Formula  Symmetry  Theory  Result
Cu4TeSe2S  I-4  r2SCAN meta-GGA  states at the Fermi level per eV per atom of its element (Cu 3d) 0.46; states at the Fermi level per eV per atom of its element (Te 5s) 0.016; states at the Fermi level per eV per atom of its element (Te 5p) 1.26; states at the Fermi level per eV per atom of its element (Se 4p) 0.81; states at the Fermi level per eV per atom of its element (S 3p) 0.60
NiCmO3  Pnma  HSE06 hybrid DFT  calculated band gap 0.00 eV
ThAl2  P6/mmm  r2SCAN meta-GGA  states at Fermi level with spin-orbit coupling 0.13 per eV per atom
AgSb4Te7  P-3m1  r²SCAN+rVV10  interband ε2 (0.5 eV) 43; interband ε2 (0.75 eV) 17; interband ε2 (1 eV) 12; interband ε2 (1.25 eV) 20; interband ε2 (1.5 eV) 38; interband ε2 (2 eV) 49